Calculated properties

Task: estimate the DFT (PBEsol) result for Rb3Ag3SbSe8 (space group P1) (middle dopant–dopant configuration) (remark: doubtful: the reference from which the result counts may be unsound).
Answer: pair interaction energy E_int (negative values indicate attraction) -0.064 eV

Task: estimate the HSE12s result for Co6Al5CdSi3 (space group C2/m) (closely spaced dopants) (remark: doubtful: it includes the strain energy of another functional's geometry).
Answer: pair interaction energy E_int (negative values indicate attraction) -0.287 eV

Task: estimate the HSE06+D3(BJ) result for Ta6S11Br (space group P31m) (closely spaced dopants) (remark: doubtful: it includes the strain energy of another functional's geometry).
Answer: pair interaction energy E_int (negative values indicate attraction) 0.074 eV

Task: estimate the DFT (PBEsol) result for Zr8Zn7Cu (space group Cmmm) (middle dopant–dopant configuration) (remark: doubtful).
Answer: pair interaction energy E_int (negative values indicate attraction) 0.019 eV

Q: What does DFT-LDA give for Ge7SbSi16 (space group C2/m) (closely spaced dopants) (remark: doubtful: it includes the strain energy of another functional's geometry)?
A: The pair interaction energy E_int (negative values indicate attraction) is 0.254 eV.

Task: estimate the rev-vdW-DF2 result for Ta2W4PS9Se2 (space group P1) (middle dopant–dopant configuration) (remark: doubtful: it includes the strain energy of another functional's geometry).
Answer: pair interaction energy E_int (negative values indicate attraction) 0.004 eV

Task: estimate the PET-OMat-S (machine-learned potential) result for Zr7SnNb2C4N6 (space group Cm) (dopants far apart).
Answer: pair interaction energy E_int (negative values indicate attraction) -0.013 eV

Task: estimate the r2SCAN meta-GGA result for Mg11ScB4N12 (space group Cm) (closely spaced dopants) (remark: doubtful).
Answer: pair interaction energy E_int (negative values indicate attraction) -0.262 eV

Task: estimate the rev-vdW-DF2 result for NaZn7O8 (space group Fmm2) (closely spaced dopants) (remark: doubtful: it includes the strain energy of another functional's geometry).
Answer: pair interaction energy E_int (negative values indicate attraction) 0.186 eV

Task: estimate the PBEsol+D3(BJ) result for Ca7Mg2SN5 (space group P1) (middle pair) (remark: doubtful: it includes the strain energy of another functional's geometry).
Answer: pair interaction energy E_int (negative values indicate attraction) 0.190 eV

Task: estimate the DFT (PBEsol) result for Au6Ag15Zn10Ni2 (space group C2/m) (middle pair) (remark: doubtful).
Answer: pair interaction energy E_int (negative values indicate attraction) 0.048 eV

Q: What does DFT (PBEsol) give for Mg4Cd4S2AsTe5 (space group C2) (dopants far apart)?
A: The pair interaction energy E_int (negative values indicate attraction) is -0.038 eV.